* Cd4HgSeTe4 in Cm, (010) facet, 6.8 Å film: HSE06 hybrid DFT computed energy gap 2.00 eV
* Mg3Pd2In in P4/mmm, (110) facet, 8.7 Å film: DFT-LDA electronic density of states near the Fermi level (within about 0.2 eV) 0.495 states/eV per atom